Simulation summary

Within DFT (r2SCAN), Y3SiS2 [P-3m1] is found to have an interband ε2 (3 eV) of 6.8 and an interband ε2 (5 eV) of 5.9.
intermetallic Mg₈In₅Sn [#82] was studied in DFT (r2SCAN), where its interband ε2 (0.5 eV) equals 179, its interband ε2 (0.75 eV) equals 126, its interband ε2 (1 eV) equals 86, its interband ε2 (1.25 eV) equals 55, its interband ε2 (1.5 eV) equals 39 and its interband ε2 (2 eV) equals 20.
Within DFT (r2SCAN), intermetallic LaPt₄GaAl₂ [#166] is found to have an interband ε2 (3 eV) of 9.3 and an interband ε2 (5 eV) of 7.3.
barium gold zinc silicide (Ba₂Au₄ZnSi₃) [#115] was studied in DFT (r2SCAN), where its interband ε2 (0.5 eV) equals 39, its interband ε2 (0.75 eV) equals 31, its interband ε2 (1 eV) equals 29, its interband ε2 (1.25 eV) equals 21, its interband ε2 (1.5 eV) equals 16 and its interband ε2 (2 eV) equals 18.
Within DFT (r2SCAN), intermetallic MgZn₂Al₂ [#139] is found to have an interband ε2 (3 eV) of 17 and an interband ε2 (5 eV) of 2.5.
Within DFT (r2SCAN), BaPdPt2In4 [R-3m] is found to have an interband ε2 (0.5 eV) of 51, an interband ε2 (0.75 eV) of 52, an interband ε2 (1 eV) of 30, an interband ε2 (1.25 eV) of 25, an interband ε2 (1.5 eV) of 19 and an interband ε2 (2 eV) of 9.9.
Within DFT (r2SCAN), Nb3CuC [Cmcm] is found to have an interband ε2 (3 eV) of 13 and an interband ε2 (5 eV) of 11.
Within DFT (r2SCAN), iron phosphide (Fe₂P) [#189] is found to have an interband ε2 (0.5 eV) of 30, an interband ε2 (0.75 eV) of 31, an interband ε2 (1 eV) of 34, an interband ε2 (1.25 eV) of 39, an interband ε2 (1.5 eV) of 42 and an interband ε2 (2 eV) of 25.
Within DFT (r2SCAN), intermetallic Zr₃CoAu [#12] is found to have an interband ε2 (3 eV) of 14 and an interband ε2 (5 eV) of 7.9.
Within DFT (r2SCAN), yttrium scandium sulfide (Y₆ScS₈) [#225] is found to have an interband ε2 (3 eV) of 0.75 and an interband ε2 (5 eV) of 3.4.
intermetallic AuZnIn [#216] was studied in DFT (r2SCAN), where its interband ε2 (3 eV) equals 11 and its interband ε2 (5 eV) equals 3.9.
Within DFT (r2SCAN), intermetallic Hf₂ZrRu [#123] is found to have an interband ε2 (0.5 eV) of 52, an interband ε2 (0.75 eV) of 39, an interband ε2 (1 eV) of 33, an interband ε2 (1.25 eV) of 26, an interband ε2 (1.5 eV) of 24 and an interband ε2 (2 eV) of 22.
Within DFT (r2SCAN), LaCuSi [P63/mmc] is found to have an interband ε2 (0.5 eV) of 12, an interband ε2 (0.75 eV) of 28, an interband ε2 (1 eV) of 33, an interband ε2 (1.25 eV) of 28, an interband ε2 (1.5 eV) of 18 and an interband ε2 (2 eV) of 13.
intermetallic Sc₂MgIr₄Ga [#123] was studied in DFT (r2SCAN), where its interband ε2 (3 eV) equals 12 and its interband ε2 (5 eV) equals 16.
Within DFT (r2SCAN), nickel rhodium arsenide (NiRh₃As₂) [#72] is found to have an interband ε2 (3 eV) of 17 and an interband ε2 (5 eV) of 8.8.
Within DFT (r2SCAN), scandium ruthenium boride (ScRuB₄) [#65] is found to have an interband ε2 (0.5 eV) of 25, an interband ε2 (0.75 eV) of 23, an interband ε2 (1 eV) of 16, an interband ε2 (1.25 eV) of 17, an interband ε2 (1.5 eV) of 17 and an interband ε2 (2 eV) of 18.